{"formula": "CsLiAg2Cl4", "sg": "I-42m", "xc": "r2SCAN+rVV10", "energy above the convex hull [meV atom⁻¹]": 53, "energy of cohesion [eV/atom]": 3.15, "density [g/cm³]": 3.98}
{"formula": "ZrV4S8", "sg": "P6_3/mmc, hexagonal", "xc": "r2SCAN", "average Bader volume of Zr [Å³]": 12.8, "average Bader volume of V [Å³]": 9.5, "average Bader volume of S [Å³]": 22.6}
{"formula": "ZrCoGa5", "sg": "P4/mmm, tetragonal", "xc": "r2SCAN", "plasma frequency [eV]": 5.03, "root-mean-square Fermi velocity [×10⁵ m/s]": 7.08, "ρ_0λ product [×10⁻¹⁶ Ω m²]": 14.6, "minimum plasma frequency [eV]": 3.21, "largest principal value of ω_p [eV]": 5.72, "ρλ along the most favorable axis [×10⁻¹⁶ Ω m²]": 11.6}
{"formula": "Pd(NO3)2·2H2O", "sg": "P2_1/c, monoclinic", "xc": "r2SCAN+rVV10", "second-order elastic constant C11 [GPa]": 43.6, "second-order elastic constant C12 [GPa]": 15.8, "second-order elastic constant C13 [GPa]": 23.2, "second-order elastic constant C22 [GPa]": 49.3, "second-order elastic constant C23 [GPa]": 23.3, "second-order elastic constant C33 [GPa]": 54.5}
{"formula": "Rb2K2Sb2O5", "sg": "Cm, monoclinic", "xc": "r2SCAN", "Rb 4p electron count per atom (filled states)": 6.0, "DOS-weighted average of E − E_VBM over occupied Rb 4p states [eV]": -9.88, "K 3p electron count per atom (filled states)": 6.0, "DOS-weighted average of E − E_VBM over occupied K 3p states [eV]": -12.54, "Sb 5s electron count per atom (filled states)": 1.3, "DOS-weighted average of E − E_VBM over occupied Sb 5s states [eV]": -6.21}
{"formula": "Sc2MgRh4In", "sg": "P4/mmm, tetragonal", "xc": "r2SCAN", "formation energy per atom [eV/atom]": -0.89}
{"formula": "PtCu4Si", "sg": "C2/m", "xc": "r2SCAN", "ε′(633 nm)": -10, "imaginary part of the dielectric function at 633 nm": 12}
{"formula": "Y5SeS4", "sg": "C2/m", "xc": "r2SCAN", "Fermi-level DOS projected onto Y 4d orbitals (per eV per Y atom)": 0.75, "Fermi-level DOS projected onto Se 4p orbitals (per eV per Se atom)": 0.081, "Fermi-level DOS projected onto S 3p orbitals (per eV per S atom)": 0.075}
{"formula": "Cs2MnAlTe4", "sg": "Fddd, orthorhombic", "xc": "r2SCAN+rVV10", "formation energy per atom [eV/atom]": -0.89}
{"formula": "CsFeSbCl6", "sg": "C2, monoclinic", "xc": "r2SCAN+U+rVV10", "energy above the convex hull [meV atom⁻¹]": 66, "density [g/cm³]": 2.92, "energy of formation including the spin-orbit interaction [eV/atom]": -1.343}
{"formula": "Pm4N2S3", "sg": "C2/m", "xc": "r2SCAN", "formation energy per atom [eV/atom]": -2.14}
{"formula": "CsAgSe4", "sg": "P2_12_12_1, orthorhombic", "xc": "r2SCAN+rVV10", "nearest-neighbour spacing d(Se–Se) [angstrom]": 2.36, "NN Ag–Se separation [angstrom]": 2.61, "NN Cs–Se separation [angstrom]": 3.60}
{"formula": "SrIrVO6", "sg": "C2, monoclinic", "xc": "r2SCAN", "electron effective mass [m0]": 19.00}
{"formula": "CrTi3Te6", "sg": "R-3, rhombohedral", "xc": "r2SCAN", "average Bader volume of Cr [Å³]": 13.0, "average Bader volume of Ti [Å³]": 11.5, "average Bader volume of Te [Å³]": 35.8}
{"formula": "CaMg5Sn6", "sg": "Immm", "xc": "r2SCAN", "second-order elastic constant C44 [GPa]": 10.4, "second-order elastic constant C55 [GPa]": 20.8, "second-order elastic constant C66 [GPa]": 13.7}
{"formula": "Sr2Ag4Ga3Sn", "sg": "P-4m2, tetragonal", "xc": "r2SCAN", "interband ε_2 at 0.5 eV": 80, "interband ε_2 at 0.75 eV": 53, "interband ε_2 at 1 eV": 32, "interband ε_2 at 1.25 eV": 31, "interband ε_2 at 1.5 eV": 23, "interband ε_2 at 2 eV": 12}
{"formula": "FrPbF5", "sg": "Imma", "xc": "r2SCAN", "calculated E_gap [eV]": 3.59}
{"formula": "NaV6O11", "sg": "Cmc2_1, orthorhombic", "xc": "r2SCAN+U shifted to the HSE06 gap", "n_a(589 nm)": 2.95, "refractive index at 589 nm for light polarized along b": 2.74, "refractive index n in the crystallographic c direction at λ = 589 nm": 2.77}
{"formula": "Ta2WRh9", "sg": "P4/mmm", "xc": "r2SCAN", "average Bader charge of Ta [e]": 1.59, "average Bader charge of W [e]": 1.13, "average Bader charge of Rh [e]": -0.48}
{"formula": "Sr2AuAl7", "sg": "P4mm, tetragonal", "xc": "r2SCAN", "absorption cross section per unit volume of a small sphere in water from 400 to 700 nm [μm²/μm³]": 11, "absorption cross section per unit volume of a small sphere in water from 700 to 1350 nm [μm²/μm³]": 4.8}
{"formula": "Nb2FeB2", "sg": "Immm", "xc": "r2SCAN", "μ_0M [T]": 0.43, "DOS spin polarization at E_F [%]": 32}
{"formula": "CaAu12In6", "sg": "R-3, rhombohedral", "xc": "r2SCAN", "plasma frequency [eV]": 4.77, "root-mean-square Fermi velocity [×10⁵ m/s]": 7.52, "ρ_0λ product [×10⁻¹⁶ Ω m²]": 17.3, "minimum plasma frequency [eV]": 4.45, "largest principal value of ω_p [eV]": 5.34, "ρλ along the most favorable axis [×10⁻¹⁶ Ω m²]": 14.5}
{"formula": "Sn4Bi3", "sg": "R-3m, rhombohedral", "xc": "r2SCAN+rVV10", "formation energy per atom [eV/atom]": 0.08}
{"formula": "ZrPo", "sg": "P6_3/mmc, hexagonal", "xc": "r2SCAN", "plasma frequency [eV]": 2.62, "root-mean-square Fermi velocity [×10⁵ m/s]": 4.60, "ρ_0λ product [×10⁻¹⁶ Ω m²]": 36.6, "minimum plasma frequency [eV]": 2.56, "largest principal value of ω_p [eV]": 2.74, "ρλ along the most favorable axis [×10⁻¹⁶ Ω m²]": 35.2}